Relaxed structures from a DFT study of these cases:
- an O vacancy with added N near the interface of amorphous HfO2 on amorphous In2O3
- an O vacancy near the interface of amorphous HfO2 on amorphous In2O3

They can include metastable forms and reference structures, such as a clean host or a free molecule. Learned potentials proposed many of the starting structures, and made any amorphous part.

A periodic cell (Hf40In52NO157, charge +3), relaxed in r2SCAN:
250
Lattice="11 0 0 0 11 0 0 0 26.2338" pbc="T T T"
Hf 7.742 8.142 0.221
O 5.869 9.441 0.241
Hf 5.692 5.422 0.342
O 9.558 7.149 0.26
O 0.105 4.569 0.402
In 1.896 5.713 0.528
O 3.994 6.402 0.489
In 9.854 0.279 0.589
O 1.089 0.791 0.601
O 7.743 0.933 0.723
O 2.798 3.679 0.984
O 2.838 9.634 1.113
In 5.776 0.312 1.397
In 0.841 2.909 1.444
In 4.365 8.246 1.4
O 3.828 1.247 1.584
O 6.597 7.106 1.617
O 8.689 9.354 1.646
O 9.959 2.003 1.879
In 10.762 8.313 1.903
In 7.965 2.833 2.073
O 5.647 4.552 2.115
O 1.56 7.215 2.055
In 2.178 0.117 2.462
O 6.142 1.972 2.668
In 4.24 3.025 2.718
O 1.067 4.719 2.918
O 8.294 4.663 3.107
O 0.255 10.144 3.073
O 5.685 10.109 3.212
O 1.435 1.923 3.299
In 7.564 9.144 3.346
O 4.326 7.433 3.366
In 6.522 5.911 3.469
In 10.209 5.311 3.631
O 10.055 7.433 3.73
In 2.414 6.388 3.77
In 10.355 1.388 3.909
O 8.316 1.918 4.084
O 3.559 4.468 4.181
O 7.198 7.546 4.516
O 2.743 10.506 4.496
In 6.394 0.891 4.576
O 4.392 1.945 4.66
In 1.638 3.561 4.681
O 10.489 3.382 4.783
In 4.295 8.987 4.823
In 0.856 9.532 5.034
O 7.949 10.371 4.962
O 2.3 7.987 5.266
In 8.342 3.556 5.45
O 6.455 4.971 5.419
O 1.34 5.543 5.576
O 10.801 0.427 5.693
O 9.28 5.46 5.685
In 8.998 7.487 5.66
In 4.855 3.657 5.819
In 3.27 0.807 6.136
O 5.166 10.629 6.148
O 6.757 2.354 6.205
O 1.911 2.514 6.469
O 10.428 8.839 6.479
O 4.674 7.852 6.609
In 9.083 10.528 6.652
In 10.828 4.865 6.986
In 2.676 6.675 6.992
In 6.058 6.282 7.129
O 7.616 7.827 7.225
O 4.227 5.131 7.254
O 9.717 3.04 7.436
In 0.408 1.531 7.544
O 4.291 2.266 7.475
O 1.966 10.82 7.615
In 5.802 9.284 7.816
In 6.098 1.325 7.868
O 7.496 10.725 8.065
O 1.612 4.951 8.156
O 10.185 6.415 8.268
O 10.232 0.025 8.401
In 3.026 3.544 8.504
O 7.334 5.127 8.61
O 1.807 7.626 8.636
In 0.454 9.186 8.575
O 4.815 10.896 9.012
In 8.391 7.076 9.055
O 5.867 7.606 9.103
In 8.75 3.457 9.301
O 1.608 2.084 9.398
In 2.756 0.237 9.589
O 6.694 2.368 9.604
In 0.737 6.006 9.72
O 9.63 8.778 9.706
O 10.46 4.332 10.034
In 8.753 10.763 9.96
O 4.115 4.122 10.177
In 6.095 4.492 10.195
O 1.418 9.902 10.458
O 9.401 1.774 10.59
In 5.697 0.793 10.834
O 6.848 10.026 10.848
In 0.439 2.829 11.076
In 5.963 8.021 11.086
O 7.957 7.171 11.155
O 7.841 4.258 11.328
O 3.715 0.875 11.381
O 1.65 4.7 11.515
O 0.461 7.101 11.48
In 9.674 8.218 11.822
O 5.699 5.884 11.877
O 3.647 7.399 11.871
In 3.624 5.155 11.959
In 1.922 8.611 11.984
O 9.18 10.294 12.046
In 8.386 2.562 12.34
O 6.76 1.265 12.544
O 1.034 1.552 12.793
O 10.264 3.612 12.853
In 0.17 5.475 12.938
In 7.628 5.753 12.886
In 3.157 1.823 13.113
O 6.062 8.76 13.13
O 4.395 3.455 13.183
In 7.364 10.39 13.235
O 9.406 6.762 13.436
O 0.189 8.923 13.377
In 10.572 10.91 13.431
O 3.092 9.129 13.69
Hf 4.526 7.72 13.809
O 9.275 1.569 14.006
O 7.225 3.805 14.206
O 1.523 3.962 14.249
O 3.785 5.812 14.167
Hf 0.148 2.619 14.604
O 6.337 6.373 14.588
O 8.815 9.491 14.678
O 3.749 0.727 14.797
Hf 5.247 4.318 14.825
O 0.596 6.327 14.827
O 0.589 0.495 15.185
O 6.957 0.455 15.217
Hf 10.342 7.977 15.182
In 2.32 10.237 15.27
Hf 8.004 2.373 15.534
Hf 2.266 5.399 15.535
O 9.719 3.727 15.615
O 3.511 3.753 15.948
O 1.176 8.588 15.852
N 4.367 7.953 16.016
O 5.917 2.679 16.207
O 8.907 6.608 16.227
Hf 5.087 0.844 16.34
Hf 6.825 6.862 16.526
O 3.361 7.035 16.52
Hf 8.201 10.314 16.518
O 9.274 1.039 16.56
O 0.915 2.476 16.614
O 3.936 9.212 16.597
O 5.561 5.259 16.725
O 9.929 9.222 16.948
O 7.013 8.737 17.016
Hf 9.35 4.848 17.241
Hf 0.145 0.833 17.42
O 8.043 3.311 17.416
O 1.702 5.033 17.408
Hf 2.088 8.303 17.638
O 6.279 0.037 17.718
O 3.632 1.113 17.668
Hf 2.579 3.113 17.696
O 1.595 10.395 17.651
Hf 6.257 4.01 18.055
O 0.375 7.288 18.069
O 7.56 5.671 18.216
O 4.425 3.397 18.554
O 8.504 10.345 18.686
O 10.53 4.47 18.783
Hf 9.934 8.642 18.932
O 1.47 1.646 18.993
O 10.057 1.586 19.035
O 5.628 7.655 19.028
Hf 6.573 9.493 19.005
O 2.872 6.751 19.252
Hf 2.825 0.122 19.411
Hf 1.122 5.791 19.39
O 8.187 7.929 19.45
O 2.155 3.912 19.646
O 2.368 9.126 19.566
O 4.76 10.075 20.025
O 6.069 4.494 20.115
Hf 0.192 2.944 20.155
O 10.535 10.004 20.223
Hf 6.991 6.494 20.262
Hf 8.881 0.606 20.358
Hf 3.986 7.993 20.373
O 7.145 1.794 20.533
Hf 4.147 3.534 20.545
O 0.02 7.407 20.503
O 3.854 1.537 20.615
O 7.188 10.211 20.955
O 8.48 5.193 21.071
O 0.306 4.895 21.207
O 9.522 2.527 21.313
O 1.842 10.868 21.327
O 5.416 7.016 21.449
Hf 5.652 0.644 21.549
Hf 7.464 3.515 21.733
Hf 0.891 9.094 21.651
O 3.245 4.691 21.915
O 1.086 2.468 21.989
Hf 9.886 6.438 22.013
O 7.882 7.498 21.999
O 2.692 7.987 21.957
O 5.383 2.795 22.161
O 9.296 0.158 22.312
O 10.04 8.533 22.642
O 4.214 10.943 22.745
Hf 8.094 9.566 22.847
Hf 2.397 1.045 22.935
O 6.431 4.909 22.938
Hf 1.361 4.408 23.026
O 0.698 6.465 23.158
Hf 10.176 1.824 23.282
O 6.757 0.357 23.407
Hf 6.425 6.889 23.385
O 8.146 2.847 23.475
Hf 4.466 4.405 23.572
O 6.188 8.902 23.557
O 2.988 2.847 23.808
O 1.197 9.103 23.757
O 0.742 0.683 23.932
O 4.54 6.451 23.877
Hf 2.629 7.327 23.948
O 10.729 3.704 23.966
O 9.291 6.281 23.976
O 2.531 5.24 24.487
Hf 5.037 10.313 24.524
Hf 10.505 7.946 24.691
O 8.58 9.02 24.769
O 3.134 0.429 24.906
O 3.564 8.909 24.866
O 9.296 1.167 24.989
Hf 7.399 1.875 25.104
O 5.107 3.853 25.422
In 9.474 4.797 25.433
O 6.894 6.578 25.363
O 5.511 1.108 25.565
O 1.327 7.427 25.576
Hf 1.814 10.054 25.603
In 3.604 2.249 25.879
O 7.848 3.675 26.213
O 10.876 9.501 26.219

A periodic cell (Hf40In52NO157, charge +5), relaxed in HSE06:
250
Lattice="11 0 0 0 11 0 0 0 26.2338" pbc="T T T"
O 10.861 9.513 0.006
O 9.546 7.196 0.327
Hf 7.729 8.135 0.274
O 5.801 9.437 0.287
O 0.074 4.536 0.409
Hf 5.642 5.465 0.355
O 3.935 6.413 0.491
In 9.82 0.265 0.638
O 1.053 0.824 0.604
In 1.85 5.681 0.585
O 7.726 0.912 0.737
O 2.772 3.673 0.983
O 2.764 9.693 1.105
In 5.752 0.322 1.418
In 0.819 2.885 1.43
In 4.226 8.269 1.354
O 3.819 1.273 1.601
O 6.585 7.067 1.601
O 8.658 9.382 1.677
O 9.941 1.986 1.915
In 10.779 8.324 1.916
In 7.963 2.832 2.061
O 5.632 4.58 2.119
O 1.579 7.228 2.056
In 2.152 0.152 2.47
O 6.145 1.996 2.66
In 4.252 3.053 2.713
O 1.047 4.736 2.905
O 0.273 10.13 3.069
O 8.28 4.656 3.152
O 1.398 1.946 3.302
O 4.3 7.516 3.33
O 5.682 10.192 3.27
In 6.51 5.971 3.442
In 7.55 9.246 3.38
In 10.208 5.334 3.609
O 10.112 7.427 3.735
In 2.419 6.429 3.773
In 10.343 1.472 3.962
O 8.312 1.974 4.09
O 3.55 4.512 4.155
O 7.257 7.588 4.463
O 2.735 10.554 4.513
In 6.386 0.963 4.585
In 1.66 3.588 4.646
O 4.394 2.021 4.662
O 10.502 3.447 4.849
In 4.276 9.053 4.787
In 0.853 9.555 5.015
O 7.94 10.452 4.984
In 8.243 3.686 5.311
O 2.296 8.021 5.263
O 6.4 5.07 5.392
O 1.385 5.561 5.571
In 9.02 7.514 5.625
O 10.816 0.457 5.694
O 9.26 5.491 5.674
In 4.83 3.736 5.81
In 3.283 0.867 6.129
O 6.75 2.469 6.186
O 5.166 10.735 6.161
O 1.926 2.538 6.44
O 10.424 8.876 6.459
O 4.698 7.952 6.555
In 9.109 10.567 6.641
In 10.849 4.818 6.883
In 2.661 6.715 6.972
In 6.038 6.379 7.097
O 4.224 5.221 7.25
O 7.63 7.847 7.204
In 0.449 1.558 7.546
O 4.31 2.35 7.471
O 9.844 3.048 7.558
O 1.998 10.875 7.653
In 6.126 1.412 7.839
In 5.801 9.388 7.759
O 7.518 10.803 8.025
O 1.587 4.929 8.162
O 10.204 6.338 8.195
O 10.271 0.049 8.398
In 3.033 3.583 8.495
O 7.346 5.197 8.621
O 1.771 7.632 8.604
In 0.517 9.257 8.556
O 4.849 0.001 9.018
In 8.482 7.084 8.957
O 5.777 7.726 9.049
In 8.791 3.518 9.3
O 1.632 2.124 9.426
In 2.796 0.289 9.61
O 6.744 2.45 9.58
In 0.697 6.018 9.657
O 9.676 8.796 9.656
In 8.805 10.814 9.914
O 4.17 4.156 10.155
In 6.117 4.55 10.153
O 10.361 4.457 10.246
O 1.499 9.903 10.463
O 9.418 1.822 10.622
In 5.735 0.891 10.81
O 6.94 10.168 10.761
In 6.178 8.203 10.935
In 0.423 2.841 11.061
O 8.009 7.165 11.055
O 3.762 0.922 11.397
O 7.726 4.304 11.421
O 0.445 7.103 11.438
O 1.628 4.632 11.528
In 9.7 8.227 11.744
O 3.478 7.186 11.837
In 3.588 5.051 11.926
In 1.939 8.554 11.936
O 5.653 6.098 12.02
O 9.195 10.249 12.019
In 8.382 2.608 12.357
O 6.786 1.284 12.541
O 1.03 1.525 12.778
In 0.119 5.467 12.829
O 10.256 3.601 12.915
In 7.629 5.835 12.856
O 6.075 8.813 12.962
In 3.154 1.812 13.125
O 4.375 3.462 13.184
In 7.386 10.418 13.229
In 10.566 10.939 13.344
O 9.421 6.824 13.387
O 0.323 9.005 13.421
Hf 4.661 7.504 13.49
O 3.204 8.932 13.652
O 9.255 1.525 13.988
O 1.565 3.847 14.239
O 7.221 3.777 14.279
O 3.835 5.795 14.305
Hf 0.131 2.559 14.6
O 6.4 6.442 14.56
O 0.664 6.322 14.687
O 8.806 9.413 14.655
O 3.662 0.62 14.789
Hf 5.261 4.262 14.86
In 2.17 10.133 14.961
Hf 10.385 7.95 15.136
O 0.552 0.445 15.165
O 6.938 0.393 15.206
Hf 2.228 5.265 15.442
Hf 7.988 2.292 15.547
O 9.716 3.607 15.648
O 1.273 8.531 15.898
O 3.548 3.7 15.96
N 4.182 8.095 16.026
O 5.909 2.615 16.226
O 9.094 6.443 16.168
Hf 5.031 0.8 16.331
Hf 7.117 6.728 16.452
Hf 8.169 10.209 16.5
O 9.254 0.925 16.554
O 0.937 2.452 16.599
O 3.492 7.217 16.559
O 4.013 9.216 16.551
O 5.676 5.265 16.691
O 9.866 9.053 16.925
O 6.971 8.571 16.978
Hf 9.4 4.7 17.286
Hf 0.13 0.839 17.431
O 8.037 3.209 17.445
O 1.743 5.047 17.36
O 6.212 10.873 17.636
O 3.607 1.049 17.682
Hf 2.588 3.1 17.716
Hf 1.947 8.328 17.796
O 1.436 10.339 17.785
Hf 6.279 3.982 18.058
O 0.333 7.26 18.126
O 7.669 5.596 18.193
O 4.451 3.352 18.556
O 8.478 10.286 18.66
O 10.606 4.403 18.792
O 10.065 1.545 19.049
O 1.48 1.671 18.992
Hf 9.873 8.611 18.969
Hf 6.557 9.438 19.04
O 5.59 7.643 19.105
O 2.831 6.814 19.21
Hf 1.127 5.754 19.43
Hf 2.796 0.139 19.484
O 8.133 7.889 19.467
O 2.193 3.927 19.638
O 2.378 9.148 19.633
O 6.077 4.49 20.094
O 4.756 10.057 20.051
Hf 0.204 2.904 20.199
Hf 6.965 6.465 20.332
O 10.469 9.959 20.268
Hf 8.879 0.57 20.382
Hf 3.973 8 20.435
O 10.993 7.382 20.532
O 7.15 1.77 20.55
Hf 4.172 3.518 20.559
O 3.831 1.526 20.662
O 7.191 10.193 20.956
O 8.479 5.166 21.098
O 0.312 4.854 21.201
O 9.537 2.466 21.329
O 1.792 10.86 21.359
O 5.39 7.002 21.494
Hf 5.667 0.626 21.586
Hf 0.848 9.071 21.71
Hf 7.464 3.49 21.769
O 3.262 4.675 21.905
O 1.109 2.448 21.999
O 7.865 7.463 22.034
O 2.655 7.978 21.991
Hf 9.882 6.409 22.06
O 5.401 2.779 22.156
O 9.286 0.124 22.337
O 10.015 8.491 22.682
O 4.209 10.922 22.758
Hf 2.428 1.047 22.943
O 6.416 4.913 22.924
Hf 8.079 9.543 22.884
Hf 1.375 4.385 23.031
O 0.712 6.425 23.13
Hf 10.181 1.774 23.312
O 6.749 0.34 23.412
Hf 6.398 6.888 23.429
O 8.16 2.826 23.496
Hf 4.452 4.411 23.594
O 6.164 8.9 23.567
O 3.001 2.846 23.807
O 1.152 9.067 23.805
O 4.524 6.448 23.925
O 0.771 0.653 23.95
O 10.742 3.659 23.956
O 9.318 6.244 24.03
Hf 2.589 7.308 23.997
O 2.538 5.216 24.471
Hf 5.008 10.295 24.56
Hf 10.474 7.931 24.755
O 8.543 8.992 24.792
O 3.146 0.461 24.913
O 3.506 8.924 24.899
O 9.3 1.127 25.01
Hf 7.402 1.841 25.126
O 5.11 3.861 25.435
In 9.482 4.702 25.4
O 6.885 6.575 25.38
O 5.511 1.094 25.578
O 1.265 7.325 25.587
Hf 1.761 10.138 25.585
In 3.625 2.267 25.894
O 7.883 3.617 26.219

A periodic cell (Hf40In52NO157, charge +4, net moment 1 μB), relaxed in HSE06:
250
Lattice="11 0 0 0 11 0 0 0 26.2338" pbc="T T T"
O 10.866 9.508 0.007
O 9.549 7.191 0.325
Hf 7.73 8.126 0.27
O 5.803 9.428 0.29
O 0.075 4.532 0.407
Hf 5.648 5.46 0.361
O 3.942 6.409 0.497
In 9.826 0.259 0.632
O 1.057 0.823 0.599
In 1.853 5.678 0.573
O 7.732 0.9 0.732
O 2.774 3.668 0.983
O 2.763 9.69 1.1
In 5.758 0.316 1.417
In 0.82 2.885 1.433
In 4.224 8.268 1.356
O 3.822 1.268 1.601
O 6.601 7.05 1.609
O 8.659 9.371 1.68
O 9.943 1.978 1.912
In 10.775 8.317 1.918
In 7.966 2.824 2.064
O 5.636 4.573 2.126
O 1.575 7.22 2.053
In 2.152 0.146 2.468
O 6.148 1.988 2.659
In 4.254 3.047 2.715
O 1.051 4.731 2.906
O 8.295 4.643 3.149
O 0.272 10.126 3.071
O 1.402 1.941 3.299
O 4.286 7.528 3.33
O 5.69 10.187 3.267
In 7.551 9.229 3.383
In 6.549 5.941 3.451
In 10.214 5.326 3.622
O 10.107 7.421 3.739
In 2.417 6.426 3.774
In 10.346 1.458 3.956
O 8.313 1.961 4.095
O 3.55 4.507 4.158
O 7.258 7.574 4.471
O 2.732 10.551 4.51
In 6.387 0.951 4.588
O 4.397 2.015 4.663
In 1.656 3.585 4.651
O 10.501 3.433 4.833
In 4.275 9.048 4.801
In 0.853 9.555 5.023
O 7.938 10.437 4.988
O 2.293 8.017 5.268
In 8.275 3.651 5.356
O 6.418 5.052 5.408
O 1.373 5.558 5.571
In 9.02 7.505 5.641
O 10.808 0.45 5.693
O 9.269 5.481 5.679
In 4.835 3.73 5.813
In 3.279 0.863 6.131
O 6.751 2.445 6.192
O 5.158 10.717 6.156
O 1.914 2.529 6.435
O 10.422 8.872 6.461
O 4.699 7.938 6.565
In 9.101 10.559 6.649
In 10.848 4.83 6.914
In 2.662 6.71 6.977
In 6.042 6.365 7.122
O 4.223 5.213 7.247
O 7.634 7.839 7.216
In 0.437 1.558 7.546
O 4.301 2.347 7.47
O 9.801 3.05 7.518
O 1.991 10.873 7.642
In 6.116 1.406 7.85
In 5.797 9.374 7.78
O 7.509 10.793 8.034
O 1.598 4.936 8.159
O 10.208 6.365 8.206
O 10.26 0.048 8.396
In 3.044 3.589 8.517
O 7.337 5.192 8.635
O 1.777 7.634 8.606
In 0.504 9.246 8.565
In 8.476 7.085 8.984
O 4.842 10.988 9.007
O 5.783 7.708 9.061
In 8.768 3.498 9.301
O 1.63 2.125 9.413
In 2.789 0.288 9.599
O 6.726 2.441 9.587
In 0.709 6.014 9.674
O 9.674 8.798 9.674
In 8.793 10.797 9.931
O 4.159 4.181 10.171
O 10.387 4.417 10.167
In 6.114 4.573 10.199
O 1.482 9.915 10.448
O 9.412 1.81 10.606
In 5.74 0.861 10.81
O 6.915 10.117 10.774
In 6.128 8.133 10.983
In 0.432 2.852 11.062
O 8.009 7.17 11.072
O 3.764 0.925 11.372
O 7.766 4.289 11.407
O 0.444 7.097 11.441
O 1.638 4.66 11.519
In 9.694 8.229 11.777
O 3.494 7.255 11.89
In 1.907 8.585 11.947
In 3.599 5.1 11.958
O 5.673 6.057 11.954
O 9.19 10.278 12.03
In 8.396 2.59 12.35
O 6.793 1.272 12.534
O 1.048 1.548 12.771
O 10.268 3.607 12.888
In 0.149 5.473 12.873
In 7.62 5.811 12.873
O 6.051 8.805 13.002
In 3.173 1.812 13.106
O 4.388 3.458 13.18
In 7.383 10.406 13.231
O 9.409 6.788 13.395
O 0.223 8.961 13.365
In 10.591 10.938 13.362
Hf 4.573 7.62 13.608
O 3.145 9.076 13.613
O 9.274 1.541 13.992
O 3.822 5.79 14.231
O 7.223 3.793 14.265
O 1.546 3.92 14.256
Hf 0.156 2.591 14.593
O 6.372 6.433 14.565
O 0.654 6.346 14.725
O 8.775 9.423 14.663
O 3.71 0.694 14.793
Hf 5.255 4.29 14.846
Hf 10.361 7.966 15.136
In 2.265 10.187 15.113
O 6.943 0.416 15.208
O 0.584 0.469 15.155
Hf 8 2.314 15.538
Hf 2.252 5.347 15.494
O 9.724 3.632 15.641
N 4.134 8.013 15.927
O 1.183 8.592 15.865
O 3.541 3.749 15.967
O 5.913 2.635 16.225
O 9.042 6.471 16.181
Hf 5.059 0.813 16.335
Hf 7.058 6.758 16.463
O 3.367 7.104 16.514
O 3.863 9.198 16.504
Hf 8.167 10.233 16.51
O 9.26 0.945 16.553
O 0.942 2.458 16.599
O 5.66 5.266 16.698
O 9.85 9.074 16.932
O 6.973 8.607 16.998
Hf 9.391 4.73 17.277
Hf 0.137 0.844 17.421
O 8.042 3.231 17.435
O 1.711 5.032 17.385
O 3.621 1.066 17.678
Hf 2.586 3.111 17.709
Hf 2.011 8.326 17.706
O 1.477 10.364 17.735
O 6.244 10.91 17.655
Hf 6.276 3.987 18.052
O 0.364 7.275 18.109
O 7.645 5.61 18.205
O 4.447 3.362 18.557
O 8.489 10.296 18.674
O 10.58 4.414 18.798
O 10.068 1.548 19.047
O 1.481 1.664 18.989
Hf 9.9 8.611 18.954
Hf 6.568 9.444 19.033
O 5.61 7.644 19.107
O 2.852 6.776 19.243
Hf 2.812 0.133 19.449
Hf 1.131 5.768 19.414
O 8.16 7.891 19.469
O 2.184 3.917 19.643
O 2.427 9.138 19.564
O 6.082 4.481 20.102
O 4.779 10.075 20.055
Hf 0.204 2.911 20.184
Hf 6.977 6.465 20.313
O 10.495 9.962 20.259
Hf 8.889 0.566 20.379
Hf 3.977 7.986 20.417
O 0.001 7.383 20.528
O 7.155 1.764 20.556
Hf 4.168 3.518 20.555
O 3.835 1.524 20.657
O 7.202 10.187 20.964
O 8.48 5.162 21.103
O 0.311 4.857 21.203
O 9.542 2.465 21.329
O 1.817 10.838 21.344
O 5.398 6.984 21.486
Hf 5.666 0.616 21.567
Hf 0.849 9.068 21.705
Hf 7.462 3.487 21.766
O 3.262 4.67 21.911
O 1.109 2.442 21.994
O 7.868 7.46 22.035
O 2.66 7.989 21.98
Hf 9.887 6.407 22.052
O 5.399 2.777 22.157
O 9.298 0.117 22.336
O 10.018 8.488 22.681
O 4.22 10.922 22.759
Hf 2.434 1.041 22.925
O 6.421 4.899 22.945
Hf 8.082 9.539 22.88
Hf 1.378 4.382 23.022
O 0.718 6.428 23.126
Hf 10.19 1.771 23.301
O 6.758 0.333 23.42
Hf 6.394 6.881 23.415
O 8.167 2.821 23.495
Hf 4.455 4.402 23.594
O 6.167 8.894 23.57
O 3.002 2.838 23.805
O 1.152 9.063 23.803
O 0.78 0.644 23.937
O 4.519 6.444 23.914
O 10.75 3.652 23.957
O 9.328 6.237 24.028
Hf 2.59 7.306 23.984
O 2.534 5.212 24.474
Hf 5.013 10.293 24.555
Hf 10.476 7.924 24.751
O 8.549 8.988 24.793
O 3.149 0.457 24.908
O 3.508 8.921 24.892
O 9.311 1.123 25.005
Hf 7.41 1.825 25.115
O 5.103 3.86 25.442
In 9.484 4.688 25.392
O 6.878 6.575 25.376
O 5.514 1.089 25.58
O 1.271 7.325 25.583
Hf 1.764 10.133 25.576
In 3.623 2.261 25.892
O 7.885 3.606 26.217

A periodic cell (Hf40In52NO157, charge +3), relaxed in HSE06:
250
Lattice="11 0 0 0 11 0 0 0 26.2338" pbc="T T T"
O 10.869 9.509 0.008
O 9.546 7.186 0.312
Hf 7.729 8.124 0.262
O 5.808 9.431 0.286
O 0.082 4.529 0.409
Hf 5.644 5.467 0.365
O 3.941 6.418 0.501
In 9.837 0.264 0.614
O 1.065 0.825 0.597
In 1.854 5.684 0.562
O 7.746 0.891 0.723
O 2.78 3.67 0.982
O 2.766 9.687 1.095
In 5.77 0.319 1.411
In 0.83 2.887 1.441
In 4.24 8.277 1.364
O 3.829 1.266 1.601
O 6.595 7.058 1.617
O 8.658 9.346 1.691
O 9.95 1.968 1.91
In 10.757 8.313 1.923
In 7.982 2.824 2.066
O 5.64 4.569 2.127
O 1.549 7.212 2.053
In 2.157 0.138 2.466
O 6.163 1.986 2.656
In 4.259 3.042 2.718
O 1.07 4.725 2.915
O 8.349 4.671 3.03
O 0.266 10.128 3.078
O 1.413 1.932 3.3
O 4.244 7.554 3.333
O 5.692 10.184 3.257
In 6.636 5.879 3.446
In 7.53 9.194 3.382
In 10.225 5.302 3.63
In 2.407 6.424 3.774
O 10.11 7.408 3.752
In 10.35 1.432 3.943
O 8.319 1.979 4.114
O 3.557 4.488 4.17
O 7.252 7.54 4.477
O 2.721 10.542 4.512
In 6.397 0.937 4.582
O 4.409 1.99 4.663
In 1.659 3.577 4.665
O 10.515 3.405 4.813
In 4.261 9.035 4.825
In 0.846 9.547 5.032
O 7.94 10.421 4.975
O 2.284 8.009 5.285
O 6.471 4.988 5.411
In 8.36 3.555 5.516
O 1.368 5.55 5.578
In 9.023 7.479 5.645
O 10.784 0.435 5.696
O 9.286 5.454 5.677
In 4.858 3.701 5.811
In 3.273 0.846 6.133
O 6.753 2.379 6.221
O 5.144 10.669 6.159
O 1.898 2.512 6.446
O 10.417 8.855 6.467
O 4.693 7.896 6.584
In 9.08 10.527 6.657
In 10.852 4.862 6.961
In 2.676 6.694 6.986
In 6.06 6.321 7.11
O 4.236 5.181 7.233
O 7.636 7.811 7.206
O 9.722 3.059 7.448
In 0.42 1.531 7.541
O 4.29 2.316 7.464
O 1.974 10.853 7.629
In 5.787 9.326 7.807
In 6.088 1.352 7.866
O 7.491 10.744 8.051
O 1.615 4.946 8.157
O 10.191 6.381 8.253
O 10.236 0.034 8.395
In 3.033 3.562 8.515
O 7.333 5.148 8.617
O 1.779 7.622 8.609
In 0.475 9.214 8.579
In 8.423 7.08 9.02
O 4.818 10.937 9.008
O 5.85 7.663 9.081
In 8.756 3.47 9.31
O 1.615 2.1 9.401
In 2.768 0.262 9.595
O 6.693 2.386 9.596
In 0.726 6.002 9.705
O 9.651 8.787 9.69
In 8.764 10.766 9.953
O 10.453 4.337 10.054
O 4.129 4.157 10.162
In 6.103 4.512 10.188
O 1.465 9.893 10.442
O 9.395 1.78 10.586
In 5.72 0.805 10.824
O 6.872 10.05 10.812
In 0.448 2.844 11.079
O 7.987 7.17 11.11
In 6.03 8.04 11.053
O 7.824 4.25 11.344
O 3.744 0.902 11.366
O 1.649 4.697 11.514
O 0.452 7.095 11.461
O 5.707 5.922 11.842
In 9.683 8.216 11.803
O 3.583 7.345 11.901
In 3.622 5.15 11.952
In 1.909 8.596 11.971
O 9.184 10.282 12.042
In 8.396 2.559 12.338
O 6.786 1.25 12.531
O 1.049 1.561 12.784
O 10.269 3.613 12.852
In 0.174 5.474 12.928
In 7.625 5.76 12.862
In 3.172 1.806 13.103
O 6.046 8.774 13.072
O 4.374 3.458 13.171
In 7.369 10.383 13.231
O 9.404 6.756 13.405
O 0.185 8.932 13.36
In 10.563 10.91 13.431
O 3.094 9.151 13.64
Hf 4.514 7.718 13.771
O 9.28 1.564 13.998
O 7.216 3.783 14.213
O 3.803 5.807 14.178
O 1.51 3.981 14.257
O 6.354 6.375 14.547
Hf 0.155 2.62 14.592
O 8.797 9.474 14.669
O 3.738 0.729 14.797
Hf 5.243 4.304 14.817
O 0.615 6.348 14.794
O 6.953 0.436 15.213
O 0.596 0.492 15.167
Hf 10.341 7.972 15.164
In 2.313 10.223 15.224
Hf 8 2.352 15.532
Hf 2.271 5.406 15.53
O 9.712 3.693 15.623
O 1.159 8.609 15.849
O 3.515 3.765 15.948
N 4.32 7.967 15.967
O 5.911 2.657 16.211
O 8.924 6.561 16.201
Hf 5.082 0.818 16.34
Hf 6.87 6.837 16.479
O 3.354 7.061 16.505
O 3.908 9.217 16.537
Hf 8.191 10.286 16.523
O 9.27 1.006 16.555
O 0.929 2.476 16.598
O 5.59 5.256 16.694
O 9.888 9.155 16.942
O 7.019 8.691 17.036
Hf 9.346 4.815 17.245
Hf 0.149 0.846 17.413
O 8.031 3.291 17.416
O 1.71 5.037 17.404
Hf 2.088 8.317 17.632
O 3.641 1.1 17.677
Hf 2.58 3.122 17.694
O 1.553 10.395 17.675
O 6.286 10.993 17.695
Hf 6.253 4.008 18.043
O 0.391 7.298 18.091
O 7.564 5.661 18.202
O 4.427 3.394 18.557
O 8.511 10.324 18.691
O 10.539 4.457 18.774
Hf 9.929 8.628 18.941
O 10.069 1.564 19.041
O 1.478 1.659 18.979
Hf 6.584 9.476 19.023
O 5.625 7.666 19.083
O 2.872 6.743 19.282
Hf 2.829 0.13 19.415
Hf 1.126 5.788 19.392
O 8.189 7.91 19.477
O 2.45 9.133 19.521
O 2.159 3.913 19.642
O 6.078 4.482 20.106
O 4.792 10.102 20.053
Hf 0.195 2.935 20.155
O 10.526 9.98 20.246
Hf 6.987 6.479 20.281
Hf 8.897 0.583 20.375
Hf 3.981 7.988 20.399
Hf 4.155 3.529 20.549
O 0.009 7.399 20.521
O 3.837 1.535 20.647
O 7.158 1.773 20.559
O 7.208 10.198 20.97
O 8.473 5.177 21.096
O 0.298 4.872 21.196
O 9.541 2.485 21.322
O 1.842 10.835 21.331
Hf 5.662 0.625 21.55
O 5.41 6.987 21.468
Hf 0.858 9.078 21.694
Hf 7.455 3.501 21.757
O 3.254 4.679 21.912
O 1.099 2.45 21.981
Hf 9.886 6.422 22.037
O 7.872 7.472 22.034
O 2.673 8.01 21.974
O 5.392 2.788 22.154
O 9.307 0.125 22.33
O 10.021 8.501 22.675
O 4.227 10.94 22.759
Hf 2.433 1.049 22.909
Hf 8.084 9.549 22.873
Hf 1.374 4.394 23.008
O 6.422 4.898 22.959
O 0.722 6.443 23.114
Hf 10.196 1.787 23.282
O 6.764 0.335 23.424
Hf 6.392 6.886 23.397
O 8.168 2.821 23.482
Hf 4.454 4.406 23.589
O 6.169 8.898 23.57
O 3.002 2.843 23.8
O 1.154 9.071 23.798
O 0.784 0.652 23.923
O 4.514 6.452 23.897
O 10.753 3.663 23.955
O 9.337 6.241 24.019
Hf 2.591 7.314 23.971
O 2.528 5.221 24.469
Hf 5.019 10.304 24.547
Hf 10.478 7.931 24.741
O 8.553 8.995 24.793
O 3.15 0.462 24.905
O 3.512 8.928 24.883
O 9.324 1.131 24.994
Hf 7.422 1.823 25.102
O 5.092 3.875 25.445
In 9.488 4.699 25.396
O 6.869 6.58 25.372
O 5.519 1.099 25.58
O 1.274 7.334 25.575
Hf 1.772 10.132 25.569
In 3.624 2.264 25.888
O 7.893 3.599 26.203
